First-principles data

Task: estimate the DD-PBE0 on HSE06 geometries result for Os on the Hf site in monoclinic HfO₂ [P2₁/c, #14] (charge +1, spin 3/2, about C1 symmetry, nucleus: O with 1 Os at 1.94 Å and 2 Hf at 2.11 Å, 1.94 Å from the atom with the most spin).
Answer: ¹⁷O isotropic hyperfine coupling constant -3.34 MHz, ¹⁷O dipolar hyperfine coupling T (A∥ = a_iso + 2T) -4.16 MHz, ¹⁷O quadrupole coupling constant -4.22 MHz and Voronoi spin population of the atom 0.110 electrons

Q: What does DD-PBE0 on HSE06 geometries give for Hf on the Al site paired with a vacancy on the O sublattice in theta-Al₂O₃ (charge 0, spin 1/2, on the Al site with 6 O at a mean 1.93 Å and the O site with 3 Al at a mean 1.79 Å, about Cs symmetry, nucleus: O with 3 Al at 1.74 to 1.87 Å, 3.34 Å from the atom with the most spin, mean of 2 alike)?
A: The ¹⁷O isotropic hyperfine coupling constant is -37.8 MHz, the ¹⁷O dipolar hyperfine coupling T (A∥ = a_iso + 2T) is -4.15 MHz, the ¹⁷O quadrupole coupling constant is 3.98 MHz and the Voronoi spin population of the atom is 0.034 electrons.